DFT results

With r2SCAN+rVV10, we obtain for a surface Mo atom (bonded to O and 10 Mo, and to O and C of the adsorbate; 1.1 Å below the adsorbate-free surface's top heavy atom) beside intact adsorbed Mo(CO)6 on Mo(110) surface with a 1/2 ML (2×1) oxygen overlayer in threefold sites (adsorbed at a surface density of 0.89 × 10¹⁴ per cm²) (remark: at best metastable, as a reacted form is lower) a bond length Mo-O of 2.07 Å, a shortest bond length Mo-Mo of 2.61 Å, a longest bond length Mo-Mo of 3.17 Å, a bond length Mo-O (to the adsorbate) of 2.20 Å and a bond length Mo-C (to the adsorbate) of 2.43 Å.